| Crystal | Space group | System | Functional | Remark | Result | observed |
|---|---|---|---|---|---|---|
| Cs2CdNiF6 | Fm-3m | Zn substituting for Cd, 1 in 4 | GW (G₀W₀@r2SCAN) | not the ground state | calculated widest gap near the Fermi level 5.793 eV; calculated gap between filled and empty levels 5.793 eV | - |
| monoclinic tungsten(VI) oxide | P2₁/c | - | DD-r2SCANH | - | calculated widest gap near the Fermi level 3.162 eV; calculated gap between filled and empty levels 3.162 eV | band gap 2.7 eV (n-type) |
| MgVO₂ | I4₁/amd | Na substituting for Mg, 1 in every 8 substituted | HLE17 | doubtful: the moment doesn't fit the electron count, so bands are partly filled on this k-mesh | calculated widest gap near the Fermi level 0.679 eV; calculated gap between filled and empty levels 0.000 eV | - |
| TiSi3C4 | P3m1 | Ta substituting for Ti (site 2 of 2), 12.5% Ta | HSE | - | calculated widest gap near the Fermi level 0.924 eV; calculated gap between filled and empty levels 0.000 eV; net spin moment of the cell 1 μB; largest spin moment on one atom 0.152 μB | - |